Computed values

When Cu self-diffusion along the Σ3 (111)[1-10] symmetric tilt grain boundary in fcc Cu is calculated with RPBE (remark: the same calculation in r2SCAN missed its lab check), the formation energy of the Cu vacancy is 1.01 eV and the formation energy of the Cu self-interstitial is 3.02 eV.